First-principles data

LiC₅H₃O₄N₂·H₂O (space group P1, No. 1) was studied in r²SCAN+rVV10, where its bulk modulus divided by modulus of rigidity equals 2.29, its longitudinal sound velocity equals 5.00 km/s, its transverse wave speed c_T equals 2.63 km/s, its average sound velocity equals 2.94 km/s, its characteristic Debye temperature Θ equals 419 K and its minimum lattice thermal conductivity equals 1.3 W/mK.

BaLaAg₂ (space group P4/mmm, No. 123) was studied in r²SCAN (remark: metallic, and in good metals electrons carry most of the heat), where its bulk modulus divided by modulus of rigidity equals 2.59, its longitudinal sound velocity equals 2.86 km/s, its transverse wave speed c_T equals 1.44 km/s, its average sound velocity equals 1.62 km/s, its characteristic Debye temperature Θ equals 154 K and its minimum lattice thermal conductivity equals 0.32 W/mK.

Within r²SCAN, CsCa(N₃)₃·H₂O (space group P1̄, No. 2) is found to have a bulk modulus divided by modulus of rigidity of 1.94, a longitudinal sound velocity of 3.44 km/s, a transverse wave speed c_T of 1.90 km/s, an average sound velocity of 2.12 km/s, a characteristic Debye temperature Θ of 255 K and a minimum lattice thermal conductivity of 0.66 W/mK.

La₂NiRhSi₄ (space group Amm2, No. 38) was studied in r²SCAN (remark: metallic, and in good metals electrons carry most of the heat), where its bulk modulus divided by modulus of rigidity equals 1.90, its longitudinal sound velocity equals 5.55 km/s, its transverse wave speed c_T equals 3.09 km/s, its average sound velocity equals 3.44 km/s, its characteristic Debye temperature Θ equals 386 K and its minimum lattice thermal conductivity equals 0.93 W/mK.

Within r²SCAN, Y₃CuIn₅ (space group P6̄2m, No. 189) (remark: metallic, and in good metals electrons carry most of the heat) is found to have a bulk modulus divided by modulus of rigidity of 2.00, a longitudinal sound velocity of 4.08 km/s, a transverse wave speed c_T of 2.23 km/s, an average sound velocity of 2.49 km/s, a characteristic Debye temperature Θ of 257 K and a minimum lattice thermal conductivity of 0.57 W/mK.

Within r²SCAN, Dy3Co6Sn5 (space group Immm) (remark: metallic, and in good metals electrons carry most of the heat) is found to have a bulk modulus divided by modulus of rigidity of 1.82, a longitudinal sound velocity of 4.39 km/s, a transverse wave speed c_T of 2.47 km/s, an average sound velocity of 2.75 km/s, a characteristic Debye temperature Θ of 310 K and a minimum lattice thermal conductivity of 0.74 W/mK.

Sc4SeS5 (space group C2/m) was studied in r²SCAN, where its bulk modulus divided by modulus of rigidity equals 1.64, its longitudinal sound velocity equals 5.73 km/s, its transverse wave speed c_T equals 3.33 km/s, its average sound velocity equals 3.69 km/s, its characteristic Debye temperature Θ equals 391 K and its minimum lattice thermal conductivity equals 0.87 W/mK.

Within r²SCAN, Ca₄Ag₂Ga (space group R3̄m, No. 166) (remark: metallic, and in good metals electrons carry most of the heat) is found to have a bulk modulus divided by modulus of rigidity of 1.72, a longitudinal sound velocity of 3.90 km/s, a transverse wave speed c_T of 2.23 km/s, an average sound velocity of 2.48 km/s, a characteristic Debye temperature Θ of 243 K and a minimum lattice thermal conductivity of 0.50 W/mK.

Within r²SCAN, Ba₃YBi₂O₉ (space group P3̄m1, No. 164) (remark: metallic, and in good metals electrons carry most of the heat) is found to have a bulk modulus divided by modulus of rigidity of 1.74, a longitudinal sound velocity of 5.50 km/s, a transverse wave speed c_T of 3.14 km/s, an average sound velocity of 3.49 km/s, a characteristic Debye temperature Θ of 410 K and a minimum lattice thermal conductivity of 1.0 W/mK.

Within r²SCAN, V₅GeB₂ (space group I4/mcm, No. 140) (remark: metallic, and in good metals electrons carry most of the heat) is found to have a bulk modulus divided by modulus of rigidity of 1.33, a longitudinal sound velocity of 8.48 km/s, a transverse wave speed c_T of 5.20 km/s, an average sound velocity of 5.74 km/s, a characteristic Debye temperature Θ of 761 K and a minimum lattice thermal conductivity of 2.1 W/mK.

Within r²SCAN+rVV10, wurtzite mercury sulfide (space group P6₃mc, No. 186) is found to have a bulk modulus divided by modulus of rigidity of 4.65, a longitudinal sound velocity of 3.24 km/s, a transverse wave speed c_T of 1.32 km/s, an average sound velocity of 1.50 km/s, a characteristic Debye temperature Θ of 151 K and a minimum lattice thermal conductivity of 0.38 W/mK. When HgS (cinnabar, P3121) is measured, the longitudinal speed of sound is 2.4 km/s and the transverse speed of sound is 1.27 km/s. When HgS (phase not stated) is measured, the Debye temperature is 152 K (calorimetric, extrapolated to 0 K).

ZnGa2Te2S2 (space group C2) was studied in r²SCAN+rVV10, where its bulk modulus divided by modulus of rigidity equals 1.74, its longitudinal sound velocity equals 4.03 km/s, its transverse wave speed c_T equals 2.30 km/s, its average sound velocity equals 2.55 km/s, its characteristic Debye temperature Θ equals 259 K and its minimum lattice thermal conductivity equals 0.55 W/mK.